Simulation summary

[r²SCAN] CdBaPF(100) surface [P4/nmm, no. 129], 8.7 Å film: mean distance to the nearest neighbour = 2.568 Å, distance between the film's outermost nuclei = 6.504 Å, shortest distance between two atoms = 2.503 Å
[LDA] ordered TaAs0.5P0.5(010) surface [Imm2, no. 44], 6.7 Å film: mean distance to the nearest neighbour = 2.482 Å, distance between the film's outermost nuclei = 5.553 Å, shortest distance between two atoms = 2.448 Å
[rev-vdW-DF2] CrSeTe [P3m1], sheet, 3 layers: mean distance to the nearest neighbour = 2.543 Å, height between the outermost atoms = 15.47 Å, mean spacing of the layers = 6.176 Å
[PBEsol] L11 silver antimony telluride(11-20) surface, 4.3 Å film: mean distance to the nearest neighbour = 2.700 Å, distance between the film's outermost nuclei = 2.266 Å, shortest distance between two atoms = 2.675 Å
[PBE] SiO2 [Pna21], (010) surface, 10.7 Å film: mean distance to the nearest neighbour = 1.612 Å, distance between the film's outermost nuclei = 9.748 Å, shortest distance between two atoms = 1.533 Å
[PBE] Nb [Im-3m], (110) surface, 9.3 Å film: mean distance to the nearest neighbour = 2.761 Å, distance between the film's outermost nuclei = 6.793 Å, shortest distance between two atoms = 2.761 Å
[PBE] TlBiTe2 [R-3m], (10-10) surface, 7.9 Å film: mean distance to the nearest neighbour = 3.037 Å, distance between the film's outermost nuclei = 7.731 Å, shortest distance between two atoms = 2.884 Å
[PBE] InGaZnO4 [R3m], (11-20) surface, 6.7 Å film: mean distance to the nearest neighbour = 1.958 Å, distance between the film's outermost nuclei = 5.277 Å, shortest distance between two atoms = 1.864 Å
[PBEsol] ilmenite-type zinc metatitanate(0001) surface, 9.2 Å film: mean distance to the nearest neighbour = 1.890 Å, distance between the film's outermost nuclei = 7.216 Å, shortest distance between two atoms = 1.855 Å
[PBEsol] SnAlY2Si2(010) surface [C2/m, no. 12], 4.2 Å film: mean distance to the nearest neighbour = 2.665 Å, distance between the film's outermost nuclei = 2.884 Å, shortest distance between two atoms = 2.490 Å
[PBE] CoFe3, (010) slab, about 8 Å thick ({110} on the underlying cubic axes), with Mn for the outermost Co: mean distance to the nearest neighbour = 2.430 Å, height between the outermost atoms = 6.119 Å, distance from a replaced site to the nearest atom of the rest of the film = 2.497 Å
[PBE] TiHf3C2N2(110) surface [P4mm, no. 99], 4.5 Å film: mean distance to the nearest neighbour = 2.154 Å, distance between the film's outermost nuclei = 2.411 Å, shortest distance between two atoms = 2.062 Å
[LDA] ReW2, (001) slab, about 13 Å thick ({110} on the underlying cubic axes), with Mo for the outermost W: mean distance to the nearest neighbour = 2.627 Å, height between the outermost atoms = 10.77 Å, distance from a replaced site to the nearest atom of the rest of the film = 2.597 Å
[PBEsol] TiIrSi2 [P21/m], (010) surface, 4.0 Å film: mean distance to the nearest neighbour = 2.490 Å, distance between the film's outermost nuclei = 2.622 Å, shortest distance between two atoms = 2.440 Å
[PBEsol] indium (In) [Fm-3m, no. 225], (001)-oriented surface, 16.4 Å film: mean distance to the nearest neighbour = 3.278 Å, distance between the film's outermost nuclei = 13.86 Å, shortest distance between two atoms = 3.276 Å
[PBEsol] LiInS2 [R3m], (11-20) surface, 7.5 Å film: mean distance to the nearest neighbour = 2.451 Å, distance between the film's outermost nuclei = 6.436 Å, shortest distance between two atoms = 2.407 Å